Calculations on KTiF$_2$Cl$_2$ (P4/mmm) with N12-SX yield a highest spin moment of any atom of 0.894 μ_B.

Calculations on Ca$_2$CdI$_2$Br$_4$ (C2/m) with r2SCAN+D3(BJ) yield a crystal density of 4.141 g/cm3, a mean nearest-neighbor separation of 2.876 Å, a cell length a of 15.09 Å, a lattice parameter b of 4.264 Å, a unit cell dimension c of 9.819 Å and a β angle of the conventional unit cell of 103.6 deg.

Calculations on Zr6AuP2 (P-62m) with DFT-PBEsol yield a bulk resistivity at room temperature of 56 micro-ohm cm.

With DFT-HSE06, we obtain for ordered Si$_{0.5}$Ge$_{0.5}$ (P$\bar{3}$m1) (+1.5% equibiaxial strain in (0001)) a volume of 22 Å³ per atom.